compound & space group & system & functional & remark & result \\
\hline
monoclinic AgCu₄ & C2/m, #12 & (001) surface plane, 4.1 Å thick film & DFT-PBEsol & - & density of states within about 0.2 eV of the Fermi energy 0.298 states/eV per atom \\
tetragonal Cu₃In & I4/mmm, #139 & (100) surface plane, 7.6 Å thick film & DFT-HSE06 & - & density of states within about 0.2 eV of the Fermi energy 0.300 states/eV per atom \\
hexagonal Ba₂PdCuP₂ & P6̄m2, #187 & (112̄0) surface plane, 4.2 Å thick film & DFT-PBEsol & - & density of states within about 0.2 eV of the Fermi energy 0.629 states/eV per atom \\
tetragonal Cu₂MnSiS₄ & I4̄2m, #121 & neutral Cu-on-Si antisite (CuSi), 32-atom supercell & DFT-HSE06 & - & computed max. energy gap near EF 1.466 eV; computed occupied-unoccupied gap 0.000 eV; net spin magnetization integrated over the cell 17 μ_B; maximum local spin moment 4.433 μ_B \\
hexagonal Ti₄In₃ & P6₃/m, #176 & (101̄0) surface plane, 13.8 Å thick film & DFT-r2SCAN & - & density of states within about 0.2 eV of the Fermi energy 1.164 states/eV per atom \\
orthorhombic NiPt₂Ag₅ & Cmmm, #65 & - & DFT (LDA) & doubtful: it includes the strain energy of another functional's geometry & E_form 0.11 eV per atom \\
orthorhombic ordered Hf₀.₅Ti₀.₅Si₂ & Pmma, #51 & neutral Si-on-Ti antisite (SiTi), 48-atom cell, chemical potentials of the pure elements & r2SCAN+D3(BJ)-ATM & - & formation energy 4.88 eV \\
tetragonal Sc₂IrO₆ & P4₂/mnm, #136 & (001) surface plane, 4.7 Å thick film & DFT-HSE06 & - & density of states within about 0.2 eV of the Fermi energy 0.242 states/eV per atom \\
tetragonal CuHg₂GaSe₄ & I4̄2m, #121 & neutral Cu vacancy (VCu), 32-atom cell, chemical potentials of the pure elements & PET-OMat-S+D3(BJ) (machine-learned potential) & - & formation energy 0.26 eV \\
BeCN₂ & - & thin (100)-oriented layer, slab thickness of about 9 Å, surface indexed in the ordered cell & DFT-HSE06 & - & electron affinity χ 1.63 eV \\
rhombohedral MoCu₅ & R32, #155 & - & DFT-r2SCAN & doubtful: it includes the strain energy of another functional's geometry & E_form 0.32 eV per atom \\
cubic ZrTiMoIr & F4̄3m, #216 & neutral interstitial H (Hᵢ), 32-atom supercell & HISS & - & density of states within about 0.4 eV of the Fermi energy 0.502 states/eV per atom \\
trigonal Li₃NdBi₂ & P3̄m1, #164 & (112̄0) surface plane, 4.7 Å thick film & PBEsol+SOC & - & total magnetic moment per atom 0.53 μ_B/atom \\
trigonal Y₆RuIn₂ & P31m, #157 & Zr replacing Y (ZrY) (14-fold site), 1 of 18 replaced & DFT-PBEsol & - & cell length a 8.494 Å; lattice parameter c 3.801 Å; average distance from the dopant site to its 2 nearest neighbors 2.562 Å; volume change per atom -0.739 % \\
hexagonal Sc₃As₂Te & P6₃/mmc, #194 & P replacing Te (PTe), 1 of 8 replaced & DFT-PBEsol & - & energy of substitution 0.11 eV \\
Mg2SSe & Pmmn & (100) surface, 7.5 Å film & DFT-PBEsol & - & computed band gap 1.52 eV \\
orthorhombic Cu₃NbS₂Te₂ & Cmm2, #35 & Cl replacing Te (ClTe), 1 of 8 replaced & DFT-HSE06 & - & computed occupied-unoccupied gap 0.962 eV; net spin magnetization integrated over the cell 1 μ_B; maximum local spin moment 0.683 μ_B \\
tetragonal RhPt₄Al₅ & P4/m, #83 & - & SOGGA & - & density of states within about 0.4 eV of the Fermi energy 0.369 states/eV per atom \\
HfZr4NbN6 & P3m1 & - & OFR2 & - & density of states within about 0.4 eV of the Fermi energy 0.347 states/eV per atom \\
ZnBr₂ & - & neutral Zn vacancy (VZn) in a sheet, 36-atom supercell & DFT-HSE06 & - & computed max. energy gap near EF 2.183 eV; computed occupied-unoccupied gap 1.973 eV \\
monoclinic Lu₂Si₂O₇ & P2₁/c, #14 & (010) surface plane, 15.9 Å thick film & DFT-HSE06 & - & E_vac − E_VBM 7.79 eV \\
cubic PtPdNi₄ & F4̄3m, #216 & neutral Pd vacancy (VPd), 24-atom supercell & PBEsol+DMFT & - & maximum PM-phase persistent d-shell moment 0.646 μ_B; maximum equal-time d-shell moment 1.049 μ_B \\
Mn2Bi3 & R-3c & (10-11) surface, 8.5 Å film & DFT-PBEsol & - & surface formation energy 0.83 J/m² \\
orthorhombic TaRuSi & Pnma, #62 & (010) surface plane, 5.8 Å thick film & BEEF-vdW & - & vacuum work function 4.87 eV \\
monoclinic Ni₂BiSbP₂ & P2₁, #4 & - & DFT-r2SCAN & - & density of states within about 0.4 eV of the Fermi energy 0.366 states/eV per atom \\
tetragonal NaAlI₄ & I4̄, #82 & (100) surface plane, 7.1 Å thick film & DFT-HSE06 & - & electron affinity χ 2.17 eV \\
orthorhombic Mo₁₂Ir₂PtAl & Pmm2, #25 & neutral interstitial H (Hᵢ), 32-atom supercell & MS-PBEl & - & density of states within about 0.4 eV of the Fermi energy 0.818 states/eV per atom \\
Y2C3N6 & C2/m & Se substituting for N (site 3 of 3), 1 in 18 & PET-OMat-S (machine-learned potential) & - & energy of substitution 3.74 eV \\
tetragonal YMn₂Al₅ & I4/mmm, #139 & neutral Y-on-Al antisite (YAl) (12-fold site), 32-atom supercell & DFT-HSE06 & - & density of states within about 0.4 eV of the Fermi energy 0.326 states/eV per atom; DOS spin polarization near EF -24.41 %; maximum local spin moment 3.814 μ_B \\
SnO2 & - & sheet & DFT-HSE06 & - & E_vac − E_VBM 9.57 eV \\
monoclinic YPt₂In & P2₁/m, #11 & (100) surface plane, 10.5 Å thick film & MS-B86bl & - & vacuum work function 3.44 eV \\
tetragonal Hf₂TaRu & P4/mmm, #123 & - & DFT-PBEsol & - & Debye temperature derived from elastic moduli 292.8 K \\